[rev-vdW-DF2] RuO(Me-amd)* on Ru(10-15), Me-amd: N,N'-dimethylacetamidinate: shortest bond from adsorbate Ru to surface Ru = 2.53 Å, shortest bond from adsorbate N to surface Ru = 2.09 Å, shortest bond from adsorbate C to surface Ru = 2.11 Å, shortest bond from adsorbate O to surface Ru = 1.97 Å, longest C-N bond length within the adsorbate = 1.48 Å, C-C bond length within the adsorbate = 1.51 Å